First-principles data

amorphous InGaZnO4 quenched at 270 K/ps, O atom (bonded to 2 In and 1 Ga; 3.42 Å from the defect) at an O vacancy (charge +2; the missing O was bonded to 1 In, 1 Ga and 1 Zn; nearest metals In at 2.6 Å, Zn at 2.7 Å, Zn at 2.8 Å, Ga at 2.9 Å and In at 3.1 Å)
functional: DFT-r2SCAN
remark: not checked against measurements; a learned potential made the glass; includes a lasting rearrangement of the glass; without the cell's charged background, about 0.2 eV higher per unit of positive charge; with the core hole its sign may differ
O 1s XPS binding energy shift (initial-state approximation) referenced to the mean of all O sites in the defect-free film: -0.20 eV
initial-state chemical shift of the O 1s XPS binding energy from the same atom's defect-free value: 0.28 eV